Computed values

With PBE, we obtain for lutetium tantalate (LuTaO$_{4}$) [No. 115] (remark: doubtful) an electron effective mass m* of 0.70 mₑ.
With PBE+D3(BJ), we obtain for ZnPbSSe [No. 156] (remark: doubtful: the gap is so narrow that the bands may be inverted) an electron effective mass m* of 0.11 mₑ.